We ran CHGNet 0.3.0 (machine-learned potential) on the (0001) surface of hcp Cu [P63/mmc] (6.2 Å film) and found that its specific surface energy is 0.86 J/m^2. As measured, Cu (fcc, Fm-3m) has a mean surface energy of 1.7 J/m².
We ran PET-MAD-S 1.6+D3(BJ) (machine-learned potential) on zinc silicon nitride(11-20) surface [R3m] (7.6 Å thick) and found that its specific surface energy is 1.52 J/m^2.
We ran DFT-PBE on Pb7S6Se(110) surface [C2/m] (8.3 Å thick) and found that its specific surface energy is 0.31 J/m^2.
We ran PET-OMat-S (machine-learned potential) on NiAs-type chromium(II) telluride(11-20) surface [P63/mmc] (4.1 Å thick) and found that its specific surface energy is 0.22 J/m^2.
We ran vdW-DF-cx on marcasite iron ditelluride(001) surface [Pnnm] (3.9 Å thick) (remark: doubtful: it includes the strain energy of another functional's geometry) and found that its specific surface energy is 1.04 J/m^2.
When the (001) surface of FeB-type TiSi [Pnma] (9.9 Å film) is calculated with rev-vdW-DF2 (remark: doubtful: it includes the strain energy of another functional's geometry), the specific surface energy is 2.68 J/m^2.
We ran DFT-PBEsol on FeBiI(100) surface [Pmn21] (7.5 Å thick) and found that its specific surface energy is 0.53 J/m^2.
When ordered PbS0.25Se0.75(110) surface [P4/mmm] (15.1 Å thick) is calculated with PET-OMat-S (machine-learned potential), the specific surface energy is 0.17 J/m^2.
We ran DFT-PBE on the (110) surface of rock-salt SnSb [Fm-3m] (4.3 Å film) (remark: doubtful: it includes the strain energy of another functional's geometry) and found that its specific surface energy is 0.20 J/m^2.
When CsTlClI(110) surface [P4mm] (7.0 Å thick) is calculated with DFT (LDA) (remark: doubtful: it includes the strain energy of another functional's geometry), the specific surface energy is 0.12 J/m^2.
When Co2Pd(110) surface [I4/mmm] (3.7 Å thick) is calculated with DFT-PBEsol, the specific surface energy is 2.33 J/m^2.
When rutile tin(IV) oxide(100) surface [P42/mnm] (4.8 Å thick) is calculated with DFT (LDA) (remark: doubtful: it includes the strain energy of another functional's geometry), the specific surface energy is 1.62 J/m^2.
We ran DFT-PBEsol on AgCu2AuSn2(100) surface [I4mm] (8.2 Å thick) and found that its specific surface energy is 0.93 J/m^2.
We ran CHGNet 0.3.0 (machine-learned potential) on the (001) surface of α-cristobalite SiO2 [P41212] (12.4 Å film) and found that its specific surface energy is 1.86 J/m^2. When SiO2 (phase not stated) is measured, the mean surface energy is 0.307 J/m² (silica).
We ran DFT-PBE on B2 nickel monoaluminide(110) surface (10.2 Å thick) and found that its specific surface energy is 1.56 J/m^2.
We ran DFT-r2SCAN on Zr2Ga(101) surface [I4/mcm] (8.4 Å thick) (remark: doubtful: it includes the strain energy of another functional's geometry) and found that its specific surface energy is 1.80 J/m^2.
We ran DFT-PBEsol on Nb2SnS(010) surface [Imm2] (5.3 Å thick) and found that its specific surface energy is 1.51 J/m^2.
When SnGeSeTe(11-20) surface [R3m] (10.6 Å thick) is calculated with DFT-PBE, the specific surface energy is 0.27 J/m^2.
We ran DFT-PBEsol on GeSc2SeTe3(010) surface [Imm2] (5.9 Å thick) (remark: doubtful: it includes the strain energy of another functional's geometry) and found that its specific surface energy is 0.29 J/m^2.
When Mo3CrN4(11-20) surface [P-6m2] (5.6 Å thick) is calculated with DFT-r2SCAN (remark: doubtful: it includes the strain energy of another functional's geometry), the specific surface energy is 2.37 J/m^2.
When Mo3Ru3Co(11-20) surface [R3m] (6.7 Å thick) is calculated with DFT-PBEsol, the specific surface energy is 2.84 J/m^2.
We ran r2SCAN+rVV10 on barium silicide(110) surface [I41/amd] (6.6 Å thick) (remark: doubtful: it includes the strain energy of another functional's geometry) and found that its specific surface energy is 0.72 J/m^2.
When ordered Ge0.5Si0.5O2(100) surface [Cmmm] (6.1 Å thick) is calculated with DFT-r2SCAN, the specific surface energy is 1.08 J/m^2.
When TiNbGe2Si2(100) surface [C2] (6.5 Å thick) is calculated with MACE-MPA-0 (machine-learned potential), the specific surface energy is 1.70 J/m^2.
We ran DFT-PBEsol on the (11-20) surface of WC-type NbN [P-6m2] (10.3 Å film) and found that its specific surface energy is 3.21 J/m^2.
When Sn2GeSeTe2(11-20) surface [P3m1] (6.5 Å thick) is calculated with DFT-PBE, the specific surface energy is 0.30 J/m^2.
We ran DFT-r2SCAN on Li2Pt(11-20) surface [P6/mmm] (8.3 Å thick) (remark: doubtful: it includes the strain energy of another functional's geometry) and found that its specific surface energy is 0.92 J/m^2.
When the (11-20) surface of MgGeN2 [P3m1] (6.4 Å film) is calculated with DFT-PBEsol, the specific surface energy is 1.24 J/m^2.
When In2Al2PAs3(010) surface [Cm] (6.1 Å thick) is calculated with PBEsol+D3 (remark: doubtful: it includes the strain energy of another functional's geometry), the specific surface energy is 0.88 J/m^2.
When NiCu(11-20) surface [P-6m2] (7.4 Å thick) is calculated with optB88-vdW (remark: doubtful: it includes the strain energy of another functional's geometry), the specific surface energy is 2.48 J/m^2.
When anatase hafnium(IV) oxide(001) surface [I41/amd] (13.1 Å thick) is calculated with MACE-MPA-0 (machine-learned potential), the specific surface energy is 1.23 J/m^2.
When hcp hafnium metal(10-10) surface [P63/mmc] (13.7 Å thick) is calculated with revPBE (remark: doubtful: it includes the strain energy of another functional's geometry), the specific surface energy is 1.79 J/m^2.